Computed values

| Compound | Space group | System | Functional | Remark | Highest optical phonon frequency at Γ [cm⁻¹] |
|---|---|---|---|---|---|
| VRuN | I-4m2 | - | MACE-MPA-0 (machine-learned potential) | without LO-TO splitting | 541 |
| monoclinic C<sub>4</sub>HfNbTa<sub>2</sub> | Cm | - | PET-MAD-S 1.6 (machine-learned potential) | without LO-TO splitting | 649 |
| cubic CoInMnNb | F-43m | - | DFT-PBEsol | without LO-TO splitting | 249 |
| GaAlNP | P3m1 | -0.8% biaxial strain in the (0001) plane | DFT-PBE | without LO-TO splitting | 678 |
| MgCdSSe | P3m1 | -2.4% biaxial strain in the (10-10) plane, other dimensions held | DFT-PBE | without LO-TO splitting | 322 |
| hexagonal Fe<sub>9</sub>Ni | P-6m2 | - | MACE-MPA-0 (machine-learned potential) | without LO-TO splitting | 210 |
| orthorhombic H<sub>2</sub>NbSc | Pmmm | uniaxial [100] strain of +1.6% | MACE-MPA-0 (machine-learned potential) | without LO-TO splitting | 1347 |
| trigonal Mo<sub>2</sub>Se<sub>3</sub>Te | P3m1 | (0001) biaxial strain, ε = +0.75% | PBE+D3(BJ) | without LO-TO splitting | 340 |
| orthorhombic GeSi<sub>2</sub> | Imm2 | (001) biaxial strain, ε = +1.6% | DFT-r2SCAN | without LO-TO splitting | 476 |
| hexagonal MoSe<sub>2</sub>Te<sub>2</sub>W | P-6m2 | - | r2SCAN+D3(BJ) | without LO-TO splitting | 342 |
| hexagonal As<sub>2</sub>In<sub>3</sub>P | P6<sub>3</sub>mc | - | GFN1-xTB (tight binding) | without LO-TO splitting | 340 |
| TiSi | Cmmm | - | PET-OMAD-S (machine-learned potential) | without LO-TO splitting | 368 |